Computed values

NF3 (P213) was studied in BSE on r2SCAN, where its X-ray linear dichroism (XLD) at the fluorine K edge equals 0.00 Mb and its energy of the first F K-edge peak below the conduction band minimum (BSE) equals 8.8 eV.